With r2SCAN meta-GGA, we obtain for an O atom (bonded to 2 In, 1 Ga and 1 Zn; 3.32 Å from the defect) at interstitial H (charge -1; as a hydroxyl; nearest metals Zn at 2.6 Å, Zn at 2.7 Å, In at 2.7 Å, In at 2.9 Å and Zn at 3.4 Å) in amorphous InGaZnO4 (remark: such values missed their lab check; a learned potential made the glass; it may ionize in a larger cell; metals trap two of the electrons, and in HSE06 such forms are almost never as stable as charge +1) a quadrupole coupling C_Q of ¹⁷O of 1.44 MHz and a field-gradient asymmetry η of 0.78. With ωB97M-V//ωB97X-D3(BJ), we obtain for the gas-phase dissociation MoCpH2⁺ (rearranged) → MoH2⁺ (rearranged) + Cp (remark: not checked against measurements) a dissociation energy at 0 K of 3.85 eV. With PW6B95-D3(BJ)//ωB97X-D3(BJ), we obtain for the metathesis reaction SiHCl₃ + BH₃ → SiH₂Cl₂ + BH₂Cl in the gas phase (remark: not checked against measurements) a reaction enthalpy at 298 K of -8.2 kJ/mol. With HSE06 hybrid DFT, we obtain for a C DB backed by three Si atoms near the interface of SiO₂ with the polar faces of 4H-SiC, interface model 2 (in the 4H-SiC, 1.0 Å away from interface 2 with SiO₂, C face (0001̄)) (remark: one site in one model; this method failed its lab check) a transition level above valence band of 4H-SiC (0/-1) of 1.58 eV. Calculations on the process H₂O₂ + Si(OH)(AsH₂)(SiH₃)₂ → H₂O + Si(OH)(AsH₂)(SiH₃)(OSiH₃) in the aqueous phase (1 M in pure H2O, no dissociation, no explicit solvent waters) with r2SCAN-D4/SMD//B3LYP-D4 (remark: checked against only a few measurements) yield a Gibbs energy of reaction at 25 °C of -509.8 kJ/mol. Calculations on an extra Ag atom in amorphous Ru37Ta37N26 (relaxed from the largest voids, mean over sites) with RPBE on r2SCAN geometries (remark: not checked against measurements; a learned potential made the glass) yield a solution energy (against bulk Ag) of 2.33 eV. Calculations on the gas-phase dissociative ionization e⁻ + SiH3(iBu) → SiH3⁺ + iBu + 2 e⁻ with PBE0-D3(BJ)//ωB97X-D3(BJ) (remark: not checked against measurements) yield a thermochemical threshold energy at 0 K of 11.68 eV. Calculations on H on the O site in monoclinic HfO₂ (O_3c site, defect charge +1, N_def = 1×10²⁰ cm⁻³, scattering by carriers omitted, directional average) with PBEsol (partly with r2SCAN force constants) + T-matrix and Boltzmann transport (remark: the same calculation in r2SCAN missed its lab check on dopants that give free carriers; the defect's scattering is probably a little low; the host's anharmonic force constants fit less well than usual) yield a lattice thermal conductivity at 300 K (free paths limited by boundaries to 20 nm) of 5.05 W/(m K), a lattice thermal conductivity at 300 K (free paths limited by boundaries to 100 nm) of 7.84 W/(m K) and a lattice thermal conductivity at 300 K (free paths limited by boundaries to 1000 nm) of 10.9 W/(m K).